First-principles data

MACE-MPA-0 (machine-learned potential) predicts that ZrS$_{2}$O$_{6}$ [Pa$\bar{3}$, No. 205] has a formation enthalpy of -2.0 eV atom⁻¹.
PBE+U gives Mg$_{4}$MnO$_{5}$ [R$\bar{3}$m, No. 166] (+0.8% uniaxial strain along [0001]) a highest spin magnetic moment among all atomic sites of 4.529 Bohr magnetons.
DFT-r2SCAN predicts that Pt$_{2}$GeSi [Pmc2$_{1}$, No. 26] (remark: doubtful: it includes the strain energy of another functional's geometry) has a formation enthalpy of -0.6 eV atom⁻¹.
PBE+rVV10L predicts that Sr$_{2}$PbTiO$_{6}$ [P4mm, No. 99] has a directional harmonic mean hole mass ⟨1/m$_{h}$*⟩⁻¹ of 1.504 m₀.